First-principles data

VNbO4 [I-4m2, #119], in the ferromagnetic phase by GGA-PBEsol => E_f -2.5 eV/atom
Sc2Se3 (scandium(III) selenide) [R-3m, #166] by PET-OMat-S+D3(BJ) (machine-learned potential) (remark: without LO-TO splitting) => highest-frequency Γ mode without LO–TO splitting 294 cm-1
cubic Laves phase ZrV2 by LDA => calculated band gap Eg 0.0 eV [experimental value: band gap = 0 eV (a metal, no gap)]
AgAlS2 [P3m1], +2% uniaxial strain along [1-100], other dimensions held by GGA-PBEsol => lowest Γ-point phonon frequency excluding acoustic modes (imaginary reported as negative) 40.83 cm-1, ⟨ε∞⟩ 8.029, static refractive index n(0) averaged over directions 2.834 [experimental value: unstrained AgAlS2 (chalcopyrite, I-42d): refractive index = 2.3]
ZnAl7 [R-3m, #166] by LDA => cell volume per atom 16 Å3/atom
LiAg3Cl4 [C2/m, #12] by HSE06@PBE => calculated band gap Eg 2.9 eV
β-magnesium arsenide by PBE+D3(BJ) => reciprocal of the direction-averaged inverse hole effective mass 0.158 m0
Hf3Ru3BiAs2 [P3, #143], under biaxial strain of +4.5% in the (0001) plane by GGA-PBEsol => near-Fermi-level density of states (DOS, window half-width ≈ 0.2 eV) 0.737 states/eV per atom, total energy per atom referenced to zero strain 46.90 meV atom⁻¹, half-trace of the in-plane stress tensor (compression negative) 8.637 GPa
Ta3NbC4 [Pmmm, #47], +0.75% axial strain in the [001] direction by GGA-PBE (remark: doubtful: the k-mesh, or the interpolation on it, may be too coarse) => near-Fermi-level density of states (DOS, window half-width ≈ 0.2 eV) 0.317 states/eV per atom
B2 MnHg, +3% (111) biaxial strain, out-of-plane dimension fixed by MACE-MPA-0 (machine-learned potential) => total energy per atom referenced to zero strain 17.64 meV atom⁻¹, half-trace of the in-plane stress tensor (compression negative) 4.741 GPa
LaScSi2O7 [C2, #5], at 8 gigapascals by GGA-PBE => reciprocal of the direction-averaged inverse hole effective mass 1.469 m0
BaMgC2O6 [R-3c, #167], at 4 gigapascals by GGA-PBE => relative volume change -5.476 %
Cd4SiS6 [Cc, #9] by GGA-PBEsol => shortest bond length from S to its first coordination sphere 2.118 Å, distance from S to its farthest first-shell neighbor 2.537 Å
Hf2GeSiO8 [I-4] by MACE-MPA-0 (machine-learned potential) => cell volume per atom 10 Å3/atom
D022 TaPd3 [I4/mmm, #139] by GGA-PBEsol => basal-plane ρλ 13.99 10⁻¹⁶ Ω m², ρ0 × λ (∥ c) 17.28 10⁻¹⁶ Ω m²
BaPd2PAs [P4mm, #99] by GGA-PBE => ρ 6.906 g/cc, average nearest-neighbour interatomic distance 2.659 Å, lattice constant a 4.348 Å, cell length c 5.799 Å, ⟨d⟩ from the Ba site to its 16 NNs 3.552 Å